PBEsol run on ordered BaZr0.5Ti0.5O3 in P4/mmm, No. 123, -2.4% (001) biaxial strain finished: strain normal to the (001) plane = 1.554 %
PBE run on Pt2Cu3Al5 in P4/mmm, No. 123, +0.75% (001) biaxial strain finished: strain normal to the (001) plane = -1.039 %
PBEsol run on B2PN in P-4m2, No. 115, -0.8% (001) biaxial strain finished: strain normal to the (001) plane = 0.376 %
PBEsol run on CoNi3Al4 in P4/mmm, No. 123, -1.5% (001) biaxial strain finished: strain normal to the (001) plane = 2.285 %
PBEsol run on Co2ZrSi2 in I4/mmm, No. 139, +3% (001) biaxial strain finished: strain normal to the (001) plane = -2.428 %
LDA run on KLaTi2O6 in P4/mmm, No. 123, -2% (001) biaxial strain finished: strain normal to the (001) plane = 1.472 %
r²SCAN run on RbCu4Te3 in P4/mmm, No. 123, +1.5% (001) biaxial strain finished: strain normal to the (001) plane = -2.097 %
PBEsol run on Na2Mg2CS in P4mm, No. 99, -0.75% (001) biaxial strain finished: strain normal to the (001) plane = 0.489 %